Simulation summary

CaAl2TiO6 in C2/c was studied in DFT-HSE06, where its calculated band gap equals 5.62 eV.